DFT results

tetragonal CoCu2Ga4 [P4/mmm] by DFT (LDA) => largest atomic magnetic moment 0.45 μ_B, saturation magnetization 0.00 T, absolute spin polarisation at the Fermi level 0.0 %, energy of the lowest non-ferromagnetic order relative to the ferromagnetic state -2 meV per magnetic atom
ScInS2 [P63/mmc] by DFT-r2SCAN => average volume per atom 23 A^3/atom
orthorhombic ClLiO4 [Pna21] by DFT-r2SCAN => static dielectric constant ε0 6
RbBi2F7 [Cmm2] by DFT-PBE => effective electron mass mn* in the direction of lowest mass 0.38 m0, heaviest principal electron mass 5.18 m0, electron density-of-states effective mass 1.69 m0, vertical energy gap from the conduction band edge to the next band up 0.37 eV, minimum interband spacing to the next-higher band over near-edge electron states 0.16 eV, lowest hole effective mass in any crystal direction 0.65 m0
monoclinic AlNbO4 [C2/m] by DFT-r2SCAN => theoretical minimum direct energy gap 4.27 eV
Hf2SnC MAX phase [P63/mmc], wavelength: 800, thickness: 10 by PBEsol, from the optical spectrum => Drude plasma frequency 5.09 eV
ferroelectric CsH2O4P by DFT-r2SCAN => r2SCAN electronic dielectric constant 2.37
orthorhombic BPS4 [I222] by DFT-r2SCAN => formation energy -0.4 eV/atom
tetragonal O5Tl4U [I4/m] by DFT-r2SCAN => net magnetization 0.0 μB/atom
trigonal BF4Li [P3121] by DFT-r2SCAN => net magnetization 0.0 μB/atom
monoclinic BiLaNb2O8 [C2], wavelength: 1064 by at 1064 nm, r2SCAN carried to HSE06's gap by Miller's rule => effective nonlinear coefficient d_eff at 1064 nm in the optimum phase-matching direction 4.05 pm/V, d_eff²/n³ for phase-matched SHG at 1064 nm 1.545 pm²/V², orientationally averaged second-order non-linear coefficient d for a 1064 nm pump 5.27 pm/V, maximum SHG coefficient d for parallel pump and harmonic polarizations at 1064 nm 7.78 pm/V
hexagonal BiO4P by DFT-r2SCAN => r2SCAN electronic dielectric constant 3.41